Task: estimate the PET-OMAD-S (machine-learned potential) result for In_Ag in Ag2 Au3 Bi3 (space group P6_3/mcm) (1 out of 8).
Answer: substitution energy -0.36 eV